Computed values

## MgMnAu2 (#225)
DFT (r2SCAN) results
ρ_calc: 11.60 g/cm^3
energy above the lowest-energy combination of other phases: 23 meV atom⁻¹
atomization energy per atom: 3.40 eV per atom
Fermi-level density of states: 0.35 per eV per atom

## BaIn2Se4 (#66)
DFT (r2SCAN) results
ρ_calc: 5.04 g/cm^3
energy above the lowest-energy combination of other phases: 8 meV atom⁻¹
atomization energy per atom: 3.68 eV per atom

## (NH4)2S4 (#18)
r2SCAN+rVV10 results
ρ_calc: 1.36 g/cm^3
energy above the lowest-energy combination of other phases: 38 meV atom⁻¹
atomization energy per atom: 3.16 eV per atom

## SbNH3Cl5 (P1)
r2SCAN+D4 results
ρ_calc: 2.40 g/cm^3

## MnSbO4 (I41/a)
r2SCAN+rVV10 results
ρ_calc: 6.00 g/cm^3
energy above the lowest-energy combination of other phases: 5 meV atom⁻¹
atomization energy per atom: 4.79 eV per atom

## MnTaTe4 (P-3m1)
r2SCAN+rVV10 results
ρ_calc: 7.56 g/cm^3
energy above the lowest-energy combination of other phases: 32 meV atom⁻¹
atomization energy per atom: 4.02 eV per atom
Fermi-level density of states: 0.47 per eV per atom

## ZnMnSe2 (Pna21)
r2SCAN+rVV10 results
ρ_calc: 4.91 g/cm^3
energy above the lowest-energy combination of other phases: 22 meV atom⁻¹
atomization energy per atom: 3.49 eV per atom
experiment: Zn0.5Mn0.5Se (alloy, wurtzite, P63mc): density 4.7869 g/cm³ (X-ray density, X-ray diffraction)

## Ca4SeS3 (#65)
DFT (r2SCAN) results
ρ_calc: 2.92 g/cm^3
energy above the lowest-energy combination of other phases: 8 meV atom⁻¹
atomization energy per atom: 4.88 eV per atom